Simulation summary

formula	space group	case	functional	remark	result
the reaction CH3OH* → CH3* + OH* on Rh(100)	-	-	harmonic transition-state theory on r2SCAN+rVV10//rev-vdW-DF2	the same calculation in rev-vdW-DF2 missed its lab check on barriers	log10 of the forward rate constant in s⁻¹ (200 °C) -1.6; log10 of the forward rate constant in s⁻¹ (300 °C) 0.8; log10 of the forward rate constant in s⁻¹ (400 °C) 2.6; log10 of the backward rate constant in s⁻¹ (300 °C, per site at unit coverages) -6.0; log10 of the reaction probability per collision from the gas (300 °C) -8.1
amorphous InGaZnO₄ with 6.9 OH/nm²	-	band of the Si-O stretch of O bonded to Ga and Si (one mode per cell) at the reacting site before the step O-H* + O-SiH2(NEt2)* → (O)2SiH2* + HNEt2 (earlier: SiH2(NEt2)2 binds at O-H and loses NEt2 as HNEt2), computational cell 1.2 nm² in area	DFT-PBEsol	one small patch, and a learned potential made the glass	mean length of the stretching bonds 1.633 Å
bare Ir(111)	-	ordered monolayer of the phosphonic acid C8H19O3P (R-PO(OH)2 → RPO3* + H2, R = octyl), 4.49 molecules per nm², 2 per cell	BEEF-vdW on rev-vdW-DF2 geometries	not checked against measurements	work function of the uncoated surface 5.72 eV
the reaction SiH3Cl* → SiH3* + Cl* on Si-terminated NbSi2(10-12) precovered with 5.2 I per nm²	-	1.53 nm² cell	rev-vdW-DF2	this method missed its lab check on clean surfaces' barriers; the saddle has no imaginary mode on a rigid slab; the surface itself rearranges; the layer rearranges into a higher form than its reference, and a lower one may exist	activation barrier from the adsorbed reactant 0.31 eV; energy of the transition state relative to the gas-phase reactant -0.16 eV
Ni2Si	Pnma	free-standing 1.23 nm thick (100) film, 30 atomic layers, both faces Ni-terminated and cut 0.63 Å above the next Ni layer, 300 K, current along [001]	DFT-r2SCAN	not checked against measurements	ballistic conductance per width (Fermi level shifted by -0.2 eV) 5.68 G₀/nm; ballistic conductance per width (Fermi level shifted by -0.1 eV) 5.92 G₀/nm; ballistic conductance per width (Fermi level shifted by +0.1 eV) 4.39 G₀/nm; ballistic conductance per width (Fermi level shifted by +0.2 eV) 4.54 G₀/nm
antiparallel bilayer of GaSe-type GaTe sliding from AbbA BaaB to AbbA CbbC stacking	-	bottom-up stacking notation, uppercase anions	rev-vdW-DF2	not checked against measurements	lattice constant (fixed at the lone layer's) 4.094 Å
w-aluminium nitride	-	Al_N center, total magnetization (μB): 1 for q = -1, 0 for q = -2	DD-r2SCAN	such barriers missed their lab check, and real ones can be far lower	classical capture barrier from the configuration-coordinate curves (electron capture at charge -1) 0.18 eV; Marcus capture barrier (electron capture at charge -1) 0.16 eV
zinc-blende carborundum	-	Li_Si center, neutral charge state, spin magnetic moment 3 μ_B	HSE06 (partly with r2SCAN force constants) + T-matrix	not checked against measurements; leaves out scattering by the defect's spin or reorientation; the change in the bonds probably reaches beyond the atoms calculated; from a small supercell, whose images affect the defect strongly	lowest resonant phonon-scattering frequency (sharp or broad, from the scattering phase shifts) 6.7 THz
amorphous Al₂O₃ with 7.2 OH groups/nm²	-	C atom (bonded to 3 H and O) of intact adsorbed Hf(MeCp)2Me(OMe), surface concentration Γ = 0.45 nm⁻²	r2SCAN ΔSCF on r2SCAN+rVV10 geometries	its lab check passed, but had no case like this; one small patch, and a learned potential made the glass; the surface is metastable, as it has a lower form; a bond of the surface opens	core-level C 1s binding energy (from the vacuum level of the adsorbate-free surface, calibrated to one measured line) 291.43 eV
Ti3SiC2	P63/mmc	Mo migration by the interstitial mechanism	DFT-r2SCAN	not checked against measurements	migration barrier (within the (001) plane) 0.54 eV; solution energy at the highest saddle (against bulk Mo) 2.64 eV
initially pristine α-MoO₃(010) with HCl adsorbed at 1.5 nm⁻²	-	periodic surface cell, 1.29 nm² in area	r2SCAN+rVV10	from a provisional projection; the slab may be too thin	mean H-Cl ICOHP (added H bonded to 1 Cl) -7.81 eV; mean H-Cl bond order ICOBI (added H bonded to 1 Cl) 0.89
aqueous-phase Si–N bond scission by F⁻/NH₄⁺ in the SiN_x model cluster Si(NH₂)(OH)₂-N(SiH₃)₂	-	associative mechanism, 3 additional explicit waters, preformed etchant complex at 1 mol/L	ωB97M-V/SMD//B3LYP-D4	this method missed its lab check; ωB97M-V's Si-N barriers are far below those from measured etch rates	Gibbs energy barrier at 25 °C (largest rise from the reactants or any minimum reached first) 48.9 kJ/mol; log10 of the Eyring rate per bond in s⁻¹ (25 °C, 1 mol/L of preassociated etchant) 4.2
reaction HI* → H* + I* on Mo(110) precovered with 2.3 acac per nm²	-	1.75 nm² cell, acac: acetylacetonate	harmonic transition-state theory on r2SCAN+rVV10//rev-vdW-DF2	the same calculation in rev-vdW-DF2 missed its lab check on clean surfaces' barriers; the layer rearranges into a higher form than its reference, and a lower one may exist; the layer has a lower arrangement that the search missed; the saddle is mainly another motion than the bond's breaking	log10 of the backward rate constant in s⁻¹ (300 °C, per site at unit coverages) -15.9
Pt2Si	I4/mmm	in shear on (011) along [100], other stresses relaxed	RPBE	the same calculation in r2SCAN missed its lab check; the crystal gives way abruptly	ideal shear strength (first peak of the true stress) 7.28 GPa
β-Si3N4(0001) with 6.0 F and 6.0 NH per nm²	-	reaction Si* + F* + H2O(g) → Si(OH)* + HF(g) at a top Si atom (originally bonded to 3 N and 1 F), 1.50 nm² cell	r2SCAN+rVV10	not checked against measurements	reaction energy of the ligand's uptake 0.42 eV
polar Pca2₁ HfO₂ containing In on 6.25% of cation sites together with compensating O-site vacancies on 1.56% of O sites	-	(111) film with ε_xx = ε_yy = -2% in the film plane, one Hf₃₀In₂O₆₃ SQS supercell, homogeneous reversal, former spacer layers carrying the polarization afterwards and former polar layers acting as spacers	r2SCAN+rVV10	-	volume per cation site (at the transition state) 33.22 Å³; theoretical band gap (at the transition state) 4.15 eV
amorphous La2O3	-	reaction La-O + HBr → La-Br + H-O of one molecule with one La-O bond, at one 2.53 Å bond picked for a low transition state, with the attacked La bonded to 6 O, and the leaving O to 4 La at angles of 98°, 106° and 139° to the bond	PBE0-D3(BJ) on r2SCAN+rVV10 geometries	a learned potential made the glass	theoretical gap of the cell at Γ (before the molecule comes) 5.51 eV
indium gallium oxide (amorphous, 2 In per 1 Ga)	-	Ga atom (neighbours O at 1.82, 1.85 and 1.86 Å; H at 1.57 Å; nearest metal Ga at 3.14 Å; 1.57 Å from the defect) at an O vacancy holding one H (charge -1; as H on metal; the missing O was bonded to 1 In and 2 Ga; nearest metals In at 1.7 Å, Ga at 1.9 Å, Ga at 2.4 Å, In at 3.2 Å and Ga at 3.4 Å)	LAK ΔSCF on r2SCAN geometries	not checked against measurements; a learned potential made the glass; it may ionize in a larger cell; metals trap two of the electrons, and in HSE06 such forms are almost never as stable as charge +1; without the cell's charged background, about 0.2 eV higher per unit of positive charge	core-level Ga 2p binding-energy shift (relative to its element's mean in the defect-free film) -0.50 eV
a Si dangling bond (backed by three O) with B in place of the Si near the interface of SiO2 on Si(001) (model 2)	-	2.6 Å into the amorphous SiO2 from interface 1	HISS	one site in one model; not checked against measurements	passivation reaction energy (negative if exothermic) exchanging atoms with α-rhombohedral B and Si (Fermi level at mid-gap of Si) -1.53 eV
gaseous P(NCO)3	-	name: tris(isocyanato)phosphine	G0W0@ωB97X-D3(BJ)//ωB97X-D3(BJ)	not checked against measurements	binding energy of occupied level 10 (counted from the highest, with levels of like energy grouped) 23.9 eV; binding energy of occupied level 11 (counted from the highest, with levels of like energy grouped) 29.7 eV; binding energy of occupied level 12 (counted from the highest, with levels of like energy grouped) 30.5 eV; binding energy of occupied level 13 (counted from the highest, with levels of like energy grouped) 34.8 eV
Ga on Hf's site near the interface of amorphous HfO2 on amorphous InGa3Zn2O8	-	0.5 Å into the amorphous HfO2 from interface 1, at a site bonded to 6 O	DFT-HSE06	one site in one model; not converged with the cell's size; this method missed its lab check	vertical level above valence band of amorphous InGa3Zn2O8 (charge 0 to -1) 2.79 eV; relaxation energy after the vertical transition (charge 0 to -1) 1.57 eV; mass-weighted displacement ΔQ between the charge states (0/-1) 6.1 amu^½ Å
ordered InAs₀.₂₅P₀.₇₅	P-43m	Arᵢ center, alloy with an ordered atomic arrangement	DFT-HSE06	the carriers may be the host's own; a lower state may be missing; a charge may not be stable; this method missed its lab check	highest stable charge 2 e; lowest stable charge 0.00 e
Au-doped Σ5 (001) twist grain boundary in fcc Cu	-	Γ = 1/0.64 atoms/nm²	DFT-PBEsol	only its sign in r2SCAN was checked against measurements	Rice-Wang change in the work of separation per solute atom (negative if embrittling) (solute at its most stable site on either fracture surface) -0.05 eV
an antiparallel bilayer of CdI2-type ZnCl2 sliding from AbC AcB to AbC BaC stacking	-	sites lettered from the bottom, anions in capitals	optB86b-vdW	not checked against measurements	lattice constant (fixed at the lone layer's) 3.540 Å; change in the electrostatic potential step (vacuum above minus below) -3.2 mV; switchable 2D polarization (half the magnitude of the change in the vertical dipole per area) 0.014 pC/m; peak interlayer shear stress 226 MPa; 2D elastic constant C11 of one layer 44.8 N/m; 2D elastic constant C12 of one layer 16.6 N/m
carbon	Fd-3m	Pt_C center, charge -2, spin 1, about C3v symmetry, nucleus: C with 4 C at 1.51 to 1.56 Å, 3.86 Å from the atom with the most spin, mean of 3 alike	DD-PBE0 on HSE06 geometries	the ground state is unsure	isotropic ¹³C hyperfine coupling a 7.64 MHz; axial ¹³C hyperfine coupling b (A∥ = a + 2b) 0.65 MHz; net spin on the atom (in its Voronoi cell) 0.009 electrons
monoclinic hafnium dioxide	-	Al_Hf–W_Hf, charge -2, spin 3/2, about C1 symmetry, nucleus: O with 3 Hf at 2.14 to 2.27 Å and 1 W at 2.20 Å, 2.2 Å from the atom with the most spin	DFT-HSE06	-	isotropic ¹⁷O hyperfine coupling a -2.43 MHz; axial ¹⁷O hyperfine coupling b (A∥ = a + 2b) 1.72 MHz; quadrupole coupling eQVzz/h of ¹⁷O -1.07 MHz; field-gradient asymmetry η 0.67; net spin on the atom (in its Voronoi cell) 0.086 electrons; net s spin on the atom (in its PAW sphere) 0.001 electrons
hexagonal 2H-MoTe₂ (P63/mmc) with Mo sites 4.17% occupied by Ti (5.4×10²⁰ dopants/cm³)	-	bulk layered crystal, periodic array of neutral dopants, at the undoped r2SCAN+rVV10 lattice, site symmetry mm2	r2SCAN+rVV10	not checked against measurements; another form is close in energy, and other methods may prefer it	mean linear lattice strain if the cell were freed 0.083 %; lattice strain along c if the cell were freed -0.262 %; lattice strain perpendicular to c if the cell were freed 0.255 %; linear lattice strain per dopant density 1.53 Å³; theoretical change in the band gap from the dopants' lattice strain alone -0.020 eV
monoclinic zirconium oxide	P2₁/c	Ga_Zr–Ge_Zr, charge 0, spin 1/2, about C1 symmetry, nucleus: Zr with 7 O at 2.02 to 2.37 Å, 2.37 Å from the atom with the most spin	r2SCAN on HSE06 geometries	a lower, rearranged state exists; the isotropic part lacks core polarization; in a test radical the isotropic part was over 25% off the all-electron value	axial ⁹¹Zr hyperfine coupling b (A∥ = a + 2b) -2.20 MHz
rutile germanium oxide	P4₂/mnm	V_Ge center, total magnetization (μB): 2 for q = -2, 1 for q = -3	HISS + one-dimensional multiphonon theory with HSE06 coupling	such values missed their lab check badly, and real capture can be far faster	direct multiphonon capture cross-section at 300 K (electron capture at charge -2) 2.7e-20 cm²
divanadium nitride	P-31m	beryllium diffusion via vacancies, substituting for V, as a complex with a vacant V site	RPBE on r2SCAN geometries	not checked against measurements; a structure wasn't relaxed in its final electronic state; activation energies built on it missed their lab check	migration barrier (along [001]) 2.48 eV; upper bound on the migration barrier (in all three dimensions) 2.48 eV; top of the highest hop in which the guest moves (above the lowest guest-vacancy pair) 1.05 eV
perovskite-phase BaZrO₃ with Ba and O vacancies (1 and 1, respectively, per 8 formula units)	-	most favourable arrangement found, vanishing stress tensor, Amm2, pseudocubic setting with a ≤ b ≤ c	DFT-PBEsol	the same calculation in r2SCAN+rVV10 missed its lab check	soft-mode frequency along a 195 cm-1; soft-mode frequency along b 195 cm-1; soft-mode frequency along c 91 cm-1; soft-mode share of the ionic permittivity along a 0.17; soft-mode share of the ionic permittivity along b 0.17; soft-mode share of the ionic permittivity along c 0.26
interstitial C near the interface of Al2O3 on 4H-SiC(0001)	-	4.0 Å into the amorphous Al2O3 from interface 2, the C face, (000-1), of 4H-SiC against Al2O3, bonded to 1 Al + 2 O at charge +2, bonded to 5 Al at charge -4	HISS	one site in one model; a metastable level in HSE06; includes a wider rearrangement of the stack; not converged with the cell's size; the same calculation in HSE06 missed its lab check	transition level above valence band of 4H-SiC (+1/0) 0.94 eV